| Formula | System | Theory | Remark | Result |
|---|---|---|---|---|
| amorphous In-Ga-Zn oxide (In:Ga:Zn = 1:2:1) | In atom (bonded to 6 O at 2.11 to 2.37 Å), defect-free, quenched sample 4 | r2SCAN with semicore states | such values missed their lab check, which had only other elements; a learned potential made the glass | quadrupole coupling C_Q of ¹¹⁵In 129 MHz |
| a-InGaZnO4 | In atom (bonded to 6 O; to 5 O without the defect; 2.77 Å from the defect) at interstitial H (charge +1; as a hydroxyl; nearest metals Ga at 2.5 Å, In at 2.7 Å, In at 2.8 Å, Ga at 3.1 Å and In at 3.1 Å) | HSE06 on r2SCAN geometries | such values missed their lab check, which had only other elements; a learned potential made the glass; the sign means little, as η is near 1 | quadrupole coupling C_Q of ¹¹⁵In 338 MHz |
| amorphous multicomponent oxide with In, Ga and Zn cations in a mole ratio of 2:1:1 | In atom (bonded to 6 O; 2.99 Å from the defect) at interstitial H (charge +1; as a hydroxyl; nearest metals In at 2.4 Å, In at 2.5 Å, Ga at 2.6 Å, In at 2.8 Å and In at 3.0 Å) | r2SCAN meta-GGA | such values missed their lab check, which had only other elements; a learned potential made the glass | quadrupole coupling C_Q of ¹¹⁵In -176 MHz; field-gradient asymmetry η 0.60 |
| amorphous multicomponent oxide with In, Ga and Zn cations in a mole ratio of 2:1:3 | In atom (bonded to 6 O at 2.15 to 2.31 Å), sample 1, generated by quenching, no defect introduced | HSE06 on r2SCAN geometries | such values missed their lab check, which had only other elements; a learned potential made the glass; the sign means little, as η is near 1 | quadrupole coupling C_Q of ¹¹⁵In -109 MHz |
| amorphous multicomponent oxide with In, Ga and Zn cations in a mole ratio of 5:1:3 | In atom (bonded to 5 O; 3.27 Å from the defect) at interstitial H (charge +1; as a hydroxyl; nearest metals Zn at 2.6 Å, In at 2.8 Å, Zn at 2.8 Å, In at 2.9 Å and Ga at 3.0 Å) | r2SCAN meta-GGA | such values missed their lab check, which had only other elements; a learned potential made the glass; includes a lasting rearrangement of the glass | quadrupole coupling C_Q of ¹¹⁵In -149 MHz; field-gradient asymmetry η 0.84 |
| a-In-Zn-O (cation ratio In:Zn = 5:1) | In atom (bonded to 5 O; 3.52 Å from the defect) at an O vacancy (charge 0; the missing O was bonded to 1 In and 2 Zn; nearest metals In at 1.7 Å, Zn at 1.7 Å, Zn at 2.6 Å, In at 3.5 Å and In at 3.6 Å) | r2SCAN meta-GGA | such values missed their lab check, which had only other elements; a learned potential made the glass | quadrupole coupling C_Q of ¹¹⁵In 196 MHz; field-gradient asymmetry η 0.87 |
| amorphous In-Ga-Zn oxide (In:Ga:Zn = 4:2:3) | In atom (bonded to 6 O at 2.09 to 2.29 Å), defect-free, quenched sample 5 | LAK on r2SCAN geometries | such values missed their lab check, which had only other elements; a learned potential made the glass; the sign means little, as η is near 1 | quadrupole coupling C_Q of ¹¹⁵In 193 MHz |
| amorphous multicomponent oxide with In, Ga and Zn cations in a mole ratio of 10:1:1 | In atom (bonded to 4 O; to 5 O without the defect; 2.62 Å from the defect) at an O vacancy (charge 0; the missing O was bonded to 2 In and 1 Ga; nearest metals Ga at 1.8 Å, In at 2.1 Å, In at 2.6 Å, In at 3.1 Å and In at 3.2 Å) | LAK on r2SCAN geometries | such values missed their lab check, which had only other elements; a learned potential made the glass; it may ionize in a larger cell; the sign means little, as η is near 1 | quadrupole coupling C_Q of ¹¹⁵In -220 MHz |
| amorphous In-Ga-Zn oxide (In:Ga:Zn = 3:1:1) | In atom (bonded to 6 O at 2.10 to 2.44 Å), defect-free, quenched sample 3 | r2SCAN meta-GGA | such values missed their lab check, which had only other elements; a learned potential made the glass | quadrupole coupling C_Q of ¹¹⁵In -274 MHz; field-gradient asymmetry η 0.31 |
| a-In2O3 | In atom (bonded to 6 O; 2.72 Å from the defect) at interstitial H (charge -1; as a hydroxyl; nearest metals In at 2.6 Å, In at 2.7 Å, In at 3.0 Å, In at 3.2 Å and In at 3.2 Å) | HSE06 on r2SCAN geometries | such values missed their lab check, which had only other elements; a learned potential made the glass; it may ionize in a larger cell; metals trap two of the electrons, and in HSE06 such forms are almost never as stable as charge +1; includes a lasting rearrangement of the glass | quadrupole coupling C_Q of ¹¹⁵In 274 MHz |
| a-In-Ga-O (cation ratio In:Ga = 3:1) | In atom (bonded to 4 O; to 5 O without the defect; 2.61 Å from the defect) at an O vacancy (charge 0; the missing O was bonded to 2 In and 1 Ga; nearest metals Ga at 1.6 Å, In at 2.2 Å, In at 2.6 Å, Ga at 3.0 Å and In at 3.6 Å) | r2SCAN meta-GGA | such values missed their lab check, which had only other elements; a learned potential made the glass | quadrupole coupling C_Q of ¹¹⁵In -322 MHz; field-gradient asymmetry η 0.67 |
| a-In-Ga-O (cation ratio In:Ga = 1:1) | In atom (with a share of the trapped electrons; neighbours O at 2.14, 2.16, 2.30, 2.31 and 2.38 Å; nearest metal In at 3.02 Å; 3.11 Å from the defect) at interstitial H (charge -1; as a hydroxyl; nearest metals Ga at 2.4 Å, Ga at 2.4 Å, Ga at 2.6 Å, In at 2.9 Å and In at 3.1 Å) | r2SCAN meta-GGA | such values missed their lab check, which had only other elements; a learned potential made the glass; it may ionize in a larger cell; metals trap two of the electrons, and in HSE06 such forms are almost never as stable as charge +1; includes a lasting rearrangement of the glass | quadrupole coupling C_Q of ¹¹⁵In -231 MHz; field-gradient asymmetry η 0.55 |